First-principles data

AlScPAs (R3m, #160)
functional: MACE-MPA-0+D3(BJ) (machine-learned potential)
energy of formation: -0.64 eV per atom